First-principles data

hybrid DFT (HSE06) run on tetragonal AlInS2 (100) surface in I4/mcm, 3.9 Å film finished: electron affinity = 5.01 eV
vdW-DF2 run on monoclinic Ga3In2As3Sb2 (010) surface in Cm, 4.2 Å film finished: electron affinity = 4.12 eV
rVV10 run on monoclinic SnGeSTe in Pm, sheet, 2 layers (remark: doubtful) finished: electron affinity = 4.85 eV
TM run on monoclinic Bi2Te2Se (010) surface in P21/m, 4.3 Å film finished: electron affinity = 4.49 eV
vdW-DF2 run on rhombohedral SnMgGe2O6 in R3, sheet, 3 layers (remark: doubtful) finished: electron affinity = 3.07 eV
HSEsol run on M-type TaGdO4 (110) surface in C2/c, 14.4 Å film finished: electron affinity = 0.95 eV
HISS run on monoclinic InSc2N3 (010) surface in C2/c, 14.4 Å film finished: electron affinity = 3.14 eV
DFT-PBEsol run on trigonal K3Cl2I (11-20) surface in P-3m1, 6.9 Å film finished: electron affinity = 1.65 eV